DFT results

Formula & Symmetry & Case & Functional & Remark & Result \\
\hline
a-InGaZnO$_4$ at a low density of 4.75 g/cm³ & - & O atom (neighbours Ga at 1.81 Å (which has 4 O), Zn at 1.98 Å (4 O), In at 2.14 Å (5 O); 3.23 Å from the defect) at an O vacancy holding one H (charge -1; as H on metal; the missing O was bonded to 2 In and 1 Ga; nearest metals Ga at 1.6 Å, In at 2.3 Å, Ga at 3.3 Å, In at 3.6 Å and In at 3.7 Å) & r²SCAN ΔSCF & not checked against measurements; a learned potential made the glass; metals trap two of the electrons, and in HSE06 such forms are almost never as stable as charge +1; without the cell's charged background, about 0.2 eV higher per unit of positive charge & core-level O 1s binding-energy shift (relative to its element's mean in the defect-free film) -0.48 eV \\
amorphous SiO$_2$ bearing 4.1 silicon-bound CH$_3$ groups per square nanometer & - & O atom (in OH; bonded to H, and to C of the surface; accepting an H bond from O, donating an H bond to O) of reacted H2O2 (split into OH (on Si) and CH4O (with CH3 from the slab, with no bond to the surface)), coverage 0.69 per nm² & HSE06 ΔSCF on r²SCAN+rVV10 geometries & not checked against measurements; one small patch, and a learned potential made the glass; other products may be lower & core-level O 1s binding-energy shift (relative to O bonded to H and O in gaseous H2O2) -2.74 eV \\
pristine Ru(0001) & - & O atom (in O2Ru; bonded to Ru, and to Ru of the surface) of reacted RuO4 (split into O2Ru (on Ru) and 2 × O (on Ru)), coverage 0.99 per nm² & RPBE ΔSCF on r²SCAN+rVV10 geometries & not checked against measurements; other products may be lower & core-level O 1s binding-energy shift (relative to O bonded to Ru in gaseous RuO4, after adding the adsorbate-free surface's work function) -4.58 eV \\
amorphous In-Ga-Zn-O (In:Ga:Zn = 10:1:1) & - & O atom (of a hydroxyl; neighbours Ga at 1.95 Å (which has 4 O), In at 2.40 Å (6 O), In at 2.58 Å (6 O); H at 0.989 Å; 0.99 Å from the defect) at interstitial H (charge -1; as a hydroxyl; nearest metals Ga at 2.4 Å, In at 2.8 Å, In at 3.0 Å, In at 3.1 Å and In at 3.1 Å) & LAK ΔSCF on r²SCAN geometries & a learned potential made the glass; metals trap two of the electrons, and in HSE06 such forms are almost never as stable as charge +1; includes a lasting rearrangement of the glass; without the cell's charged background, about 0.2 eV higher per unit of positive charge & core-level O 1s binding-energy shift (relative to its element's mean in the defect-free film) 1.46 eV \\
hydroxylated (0001) slab of hexagonal La$_2$O$_3$ (OH coverage: 10.0 nm⁻²) & - & O atom (in CH3O3S; bonded to S; accepting an H bond from O) of the adsorbed product of the step OH* + MeSO3H → O3SMe* + H2O, coverage 0.83 per nm² & PBEsol ΔSCF on r²SCAN+rVV10 geometries & not checked against measurements; one of several forms of this termination; the surface is metastable, as it has a lower form; the product may have lower forms; a little less sure, as it converged slowly & core-level O 1s binding-energy shift (relative to O bonded to S in gaseous MeSO3H) -2.37 eV \\
β-gallium sesquioxide & C2/m, No. 12 & nearest-neighbor N$_{O}$–Ga$_{i}$ pair, charge 0, on the O site with 3 Ga at 1.84 to 1.94 Å, atom: O with 3 Ga at 1.81 to 1.88 Å, 1.9 Å from the defect & HSE06 ΔSCF on r²SCAN geometries & such values missed their lab check & core-level O 1s binding-energy shift (relative to the same site in the perfect crystal) -0.59 eV; core-level O 1s binding-energy shift (relative to the mean over O's sites in the perfect crystal) -0.46 eV \\
amorphous In-Ga-Zn-O (In:Ga:Zn = 2:1:1) & - & O atom (neighbours Ga at 2.03 Å (which has 5 O), In at 2.03 Å (4 O), In at 2.27 Å (5 O), In at 2.28 Å (5 O); 2.56 Å from the defect) at an O vacancy holding one H (charge +1; as H on metal; the missing O was bonded to 4 In; nearest metals In at 2.0 Å, In at 2.3 Å, In at 2.5 Å, In at 2.7 Å and In at 3.6 Å) & HSE06 ΔSCF on r²SCAN geometries & not checked against measurements; a learned potential made the glass; without the cell's charged background, about 0.2 eV higher per unit of positive charge & core-level O 1s binding-energy shift (relative to its element's mean in the defect-free film) 0.58 eV \\
rutile tin(IV) oxide & P4$_2$/mnm, No. 136 & nearest-neighbor Ta$_{Sn}$–V$_{Sn}$ pair, charge -3, atom: O with 2 Sn at 1.92 to 1.95 Å, 2.2 Å from the defect & PBEsol ΔSCF on r²SCAN geometries & such values missed their lab check & core-level O 1s binding-energy shift (relative to the perfect crystal) -2.45 eV \\
amorphous In-Ga-Zn-O (In:Ga:Zn = 2:2:1) & - & O atom (neighbours Ga at 1.89 Å (which has 4 O), In at 2.13 Å (5 O), In at 2.27 Å (5 O), In at 2.32 Å (5 O)), defect-free, quenched sample 7 & LAK ΔSCF on r²SCAN geometries & not checked against measurements; a learned potential made the glass & core-level O 1s binding-energy shift (relative to its element's mean in the defect-free film) 0.34 eV \\
amorphous In-Ga-Zn-O (In:Ga:Zn = 4:2:3) & - & O atom (neighbours Zn at 1.91 Å (which has 4 O), Zn at 1.94 Å (4 O), In at 2.01 Å (5 O); 3.25 Å from the defect) at an O vacancy (charge +2; the missing O was bonded to 1 In, 1 Ga and 1 Zn; nearest metals Zn at 2.2 Å, In at 2.2 Å, Ga at 2.3 Å, Zn at 3.3 Å and In at 3.4 Å) & LAK ΔSCF on r²SCAN geometries & not checked against measurements; a learned potential made the glass; without the cell's charged background, about 0.2 eV higher per unit of positive charge & core-level O 1s binding-energy shift (relative to its element's mean in the defect-free film) -1.02 eV \\
amorphous Al$_2$O$_3$ film with Mo(110) top and bottom electrodes and 6.2 × 10¹⁴ cm⁻² of extra oxygen & - & O atom (bonded to 3 Al at 1.95 to 2.02 Å and 2 Mo at 2.41 to 2.50 Å; 2.7 Å from the defect's centre; 2.2 Å into the amorphous Al2O3 from the electrode's outer plane) at an O vacancy (1.2 Å outside the electrode's outer plane) in a stack & r²SCAN ΔSCF & atoms' shifts narrowly missed their lab check; one small model of the interface; the stack has a lower, rebuilt form; the shift's zero is unsure by a few tenths of an eV & core-level O 1s binding-energy shift (relative to the mean line 3 to 5.5 Å from the metal in the amorphous Al2O3 without the defect) -1.38 eV \\
bare Al(111) & - & O atom (bonded to C, and to Al of the surface) of intact adsorbed acetic acid, coverage 0.91 per nm² & PBEsol ΔSCF on r²SCAN+rVV10 geometries & not checked against measurements & core-level O 1s binding-energy shift (relative to O bonded to C in gaseous AcOH, after adding the adsorbate-free surface's work function) -2.91 eV \\
amorphous Al$_2$O$_3$ film on ZnO(11$\bar{2}$0) & - & O atom (bonded to 3 Al at 1.79 to 2.09 Å and 1 Zn at 2.10 Å; 0.7 Å into the amorphous Al2O3 from the interface) in a stack & r²SCAN ΔSCF on HSE06 geometries & atoms' shifts narrowly missed their lab check; one small model of the interface; includes this model's interface dipole & core-level O 1s binding-energy shift (relative to the mean line inside the ZnO) 0.88 eV \\
amorphous InZnO_x (In/Zn = 1/3) & - & O atom (of a hydroxyl; neighbours Zn at 1.98 Å (which has 4 O), Zn at 2.09 Å (4 O), Zn at 2.13 Å (5 O); H at 1.026 Å; 1.03 Å from the defect) at interstitial H (charge +1; as a hydroxyl; nearest metals Zn at 2.3 Å, Zn at 2.3 Å, Zn at 2.5 Å, Zn at 2.5 Å and In at 2.6 Å) & r²SCAN ΔSCF & a learned potential made the glass; without the cell's charged background, about 0.2 eV higher per unit of positive charge & core-level O 1s binding-energy shift (relative to its element's mean in the defect-free film) 1.00 eV \\
Si(100)-(2×1) with one OH and one H coadsorbed on each dimer in a non-alternating arrangement along the row & - & O atom (in a molecule with no bond to the surface; bonded to H and C; accepting an H bond from O, donating an H bond to O) of intact adsorbed EtOH, coverage 0.85 per nm² & HSE06 ΔSCF on r²SCAN+rVV10 geometries & not checked against measurements & core-level O 1s binding-energy shift (relative to O bonded to H and C in gaseous EtOH) -1.63 eV \\
amorphous InZnO_x (In/Zn = 1/1) & - & hydroxyl's O at interstitial H (charge +1) & LAK ΔSCF on r²SCAN geometries & a learned potential made the glass; without the cell's charged background, about 0.2 eV higher per unit of positive charge; some sites aren't minima in HSE06; most sites include a lasting rearrangement of the glass & core-level O 1s binding-energy shift (relative to its element's mean in the defect-free film, mean over the 3 sites where it's bonded to 3 Zn) 1.44 eV \\
hydroxylated monoclinic HfO2(-111), with 2.3 terminal OH and 2.3 bridging OH per nm² & - & O atom (in C8H8O2Ru; bonded to C) of the adsorbed product of the step Ru(chd)(CO)3 → Ru(chd)(CO)2* + CO (chd = 1,3-cyclohexadiene), coverage 0.76 per nm² & r²SCAN ΔSCF on r²SCAN+rVV10 geometries & not checked against measurements; the product may have lower forms & core-level O 1s binding-energy shift (relative to O bonded to C in gaseous Ru(chd)(CO)3) -1.05 eV; initial-state part of the O 1s shift (relative to O bonded to C in gaseous Ru(chd)(CO)3) -0.15 eV; final-state (screening) part of the O 1s shift (relative to O bonded to C in gaseous Ru(chd)(CO)3) -0.90 eV \\
hydroxylated (001) surface of monoclinic ZrO$_2$ with 7.5 bridging OH groups per nm² & - & O atom (in ClMoO2; bonded to Mo) of the adsorbed product of the step O-H* + MoO2Cl2 → O-MoO2Cl* + HCl, coverage 0.93 per nm² & PBEsol ΔSCF on r²SCAN+rVV10 geometries & not checked against measurements; the product may have lower forms & core-level O 1s binding-energy shift (relative to O bonded to Mo in gaseous MoO2Cl2) -2.86 eV \\
amorphous In-Ga-Zn oxide (In:Ga:Zn = 3:1:2) & - & O atom (neighbours Zn at 1.95 Å (which has 4 O), Zn at 2.07 Å (4 O), In at 2.18 Å (5 O), In at 2.22 Å (5 O)), defect-free, quenched sample 6 & LAK ΔSCF on r²SCAN geometries & not checked against measurements; a learned potential made the glass & core-level O 1s binding-energy shift (relative to its element's mean in the defect-free film) 0.23 eV \\
amorphous In-Ga-Zn-O (In:Ga:Zn = 2:1:2) & - & O atom (neighbours Ga at 1.96 Å (which has 4 O), Ga at 1.97 Å (5 O), In at 2.43 Å (6 O), In at 2.44 Å (7 O); 2.55 Å from the defect) at interstitial H (charge -1; as H on metal; nearest metals Ga at 1.7 Å, In at 1.9 Å, In at 3.0 Å, Ga at 3.0 Å and In at 3.2 Å) & HSE06 ΔSCF on r²SCAN geometries & not checked against measurements; a learned potential made the glass; usually not the lowest form at this charge; without the cell's charged background, about 0.2 eV higher per unit of positive charge & core-level O 1s binding-energy shift (relative to its element's mean in the defect-free film) -0.76 eV \\
amorphous In-Ga-Zn oxide (In:Ga:Zn = 1:2:1) & - & O atom (neighbours Ga at 1.83 Å (which has 4 O), Ga at 1.90 Å (4 O), Zn at 2.08 Å (4 O); 2.48 Å from the defect) at an O vacancy (charge +2; the missing O was bonded to 1 In, 2 Ga and 1 Zn; nearest metals Ga at 2.4 Å, Zn at 2.5 Å, In at 2.5 Å, Ga at 2.8 Å and Ga at 3.6 Å) & HSE06 ΔSCF on r²SCAN geometries & not checked against measurements; a learned potential made the glass; without the cell's charged background, about 0.2 eV higher per unit of positive charge & core-level O 1s binding-energy shift (relative to its element's mean in the defect-free film) 0.46 eV \\
bare Ir(111) & - & O atom (bonded to H and C) of intact adsorbed HCOOH, coverage 0.98 per nm² & r²SCAN ΔSCF on r²SCAN+rVV10 geometries & not checked against measurements & core-level O 1s binding-energy shift (relative to O bonded to H and C in gaseous HCOOH, after adding the adsorbate-free surface's work function) -1.96 eV; initial-state part of the O 1s shift (relative to O bonded to H and C in gaseous HCOOH, after adding the adsorbate-free surface's work function) 1.31 eV; final-state (screening) part of the O 1s shift (relative to O bonded to H and C in gaseous HCOOH, after adding the adsorbate-free surface's work function) -3.27 eV \\
amorphous GaZnO_x (Ga/Zn = 1/1) & - & O atom (neighbours Ga at 1.85 Å (which has 4 O), Ga at 1.92 Å (4 O), Ga at 2.01 Å (5 O), Zn at 2.22 Å (4 O); 2.58 Å from the defect) at an O vacancy (charge +2; the missing O was bonded to 1 Ga and 3 Zn; nearest metals Ga at 2.1 Å, Zn at 2.2 Å, Zn at 2.2 Å, Zn at 2.2 Å and Ga at 3.0 Å) & r²SCAN ΔSCF & not checked against measurements; a learned potential made the glass; includes a lasting rearrangement of the glass; without the cell's charged background, about 0.2 eV higher per unit of positive charge & core-level O 1s binding-energy shift (relative to its element's mean in the defect-free film) 0.70 eV \\
bare RuAl(110) & - & O atom (bonded to C, and to Al and Ru of the surface) of intact adsorbed EtCOOH, coverage 1.00 per nm² & PBEsol ΔSCF on r²SCAN+rVV10 geometries & not checked against measurements & core-level O 1s binding-energy shift (relative to O bonded to C in gaseous EtCOOH, after adding the adsorbate-free surface's work function) -1.78 eV \\
TiN(001)–amorphous HfO$_2$–TiN(001) junction with O added at an areal density of 5.2 nm⁻² & - & O atom (bonded to 1 H at 0.97 Å, 1 Ti at 2.00 Å and 1 Hf at 2.39 Å; bonded to the added H; 2.1 Å into the amorphous HfO2 from the electrode's outer plane) at interstitial H (2.4 Å into the amorphous HfO2 from the electrode's outer plane) in a stack & LAK ΔSCF on r²SCAN geometries & atoms' shifts narrowly missed their lab check; one small model of the interface; the stack has a lower, rebuilt form; the shift's zero is unsure by a few tenths of an eV & core-level O 1s binding-energy shift (relative to the mean line 3 to 5.5 Å from the metal in the amorphous HfO2 without the defect) 1.29 eV \\
amorphous In-Ga-Zn oxide (In:Ga:Zn = 1:3:2) & - & O atom (neighbours Ga at 1.85 Å (which has 4 O), Ga at 1.85 Å (4 O), Zn at 1.89 Å (3 O); 2.84 Å from the defect) at an O vacancy (charge 0; the missing O was bonded to 2 Ga and 1 Zn; nearest metals Ga at 1.5 Å, Ga at 1.8 Å, Zn at 2.7 Å, Ga at 3.4 Å and Zn at 3.5 Å) & r²SCAN ΔSCF & not checked against measurements; a learned potential made the glass & core-level O 1s binding-energy shift (relative to its element's mean in the defect-free film) 0.77 eV \\
SiO$_2$/Si(001) (model 2) & - & O atom (bonded to 2 Si at 1.61 to 1.66 Å with an angle of 148°; 3.4 Å from the defect's centre; 1.3 Å into the amorphous SiO2 from the interface) at a Si dangling bond (backed by three Si, a model of the Pb1 centre) (charge -1; 0.9 Å into the Si from the interface) in a stack & PBEsol ΔSCF on HSE06 geometries & atoms' shifts narrowly missed their lab check; one small model of the interface & core-level O 1s binding-energy shift (relative to the mean line inside the amorphous SiO2 without the defect) -0.96 eV; initial-state part of the O 1s shift (relative to the mean line inside the amorphous SiO2 without the defect) -0.38 eV; final-state (screening) part of the O 1s shift (relative to the mean line inside the amorphous SiO2 without the defect) -0.58 eV \\
bare InP(110) surface & - & O atom (bonded to P and In of the surface; one of 2 alike) of reacted O3 (split into 3 × O (on In and P)), coverage 0.68 per nm² & r²SCAN ΔSCF on r²SCAN+rVV10 geometries & not checked against measurements; other products may be lower & core-level O 1s binding-energy shift (relative to O bonded to O in gaseous O3) -6.17 eV; initial-state part of the O 1s shift (relative to O bonded to O in gaseous O3) -3.12 eV; final-state (screening) part of the O 1s shift (relative to O bonded to O in gaseous O3) -3.05 eV \\
amorphous In-Ga-Zn-O (In:Ga:Zn = 4:1:1) & - & O atom (neighbours In at 2.10 Å (which has 5 O), In at 2.15 Å (5 O), In at 2.18 Å (4 O); 2.34 Å from the defect) at an O vacancy holding one H (charge -1; as H on metal; the missing O was bonded to 2 In, 1 Ga and 1 Zn; nearest metals Zn at 1.8 Å, In at 1.8 Å, Zn at 2.5 Å, In at 2.7 Å and In at 3.5 Å) & HSE06 ΔSCF on r²SCAN geometries & not checked against measurements; a learned potential made the glass; it may ionize in a larger cell; metals trap two of the electrons, and in HSE06 such forms are almost never as stable as charge +1; without the cell's charged background, about 0.2 eV higher per unit of positive charge & core-level O 1s binding-energy shift (relative to its element's mean in the defect-free film) -1.02 eV \\
α-aluminum(III) oxide & - & Be$_{Al}$ defect, charge -1, atom: O with 3 Al at 1.78 to 1.87 Å, 2.5 Å from the defect & r²SCAN ΔSCF & such values missed their lab check & core-level O 1s binding-energy shift (relative to the perfect crystal) -1.28 eV; initial-state part of the O 1s shift (relative to the perfect crystal) -1.36 eV; final-state (screening) part of the O 1s shift (relative to the perfect crystal) 0.08 eV \\
amorphous GaZnO_x (Ga/Zn = 5/1) & - & O atom (of a hydroxyl; neighbours Ga at 1.84 Å (which has 4 O), Ga at 1.89 Å (5 O); H at 1.044 Å; 1.04 Å from the defect) at interstitial H (charge +1; as a hydroxyl; nearest metals Ga at 2.3 Å, Ga at 2.4 Å, Zn at 2.4 Å, Ga at 2.7 Å and Ga at 2.8 Å) & HSE06 ΔSCF on r²SCAN geometries & a learned potential made the glass; without the cell's charged background, about 0.2 eV higher per unit of positive charge & core-level O 1s binding-energy shift (relative to its element's mean in the defect-free film) 0.95 eV \\
amorphous In-Ga oxide (In:Ga = 1:1) & - & O atom (of a hydroxyl; neighbours Ga at 1.92 Å (which has 5 O), In at 2.21 Å (6 O), In at 2.52 Å (6 O); H at 0.969 Å; 0.97 Å from the defect) at interstitial H (charge +1; as a hydroxyl; nearest metals Ga at 2.4 Å, In at 2.6 Å, Ga at 2.9 Å, In at 3.0 Å and In at 3.2 Å) & r²SCAN ΔSCF & a learned potential made the glass; without the cell's charged background, about 0.2 eV higher per unit of positive charge & core-level O 1s binding-energy shift (relative to its element's mean in the defect-free film) 2.12 eV \\